DFT results

intermetallic WMo3Fe8 (space group P3m1) by r2SCAN -> N(E_F) including spin-orbit coupling 0.69 per eV per atom
intermetallic InSn3 (space group Immm) by r2SCAN -> N(E_F) including spin-orbit coupling 0.41 per eV per atom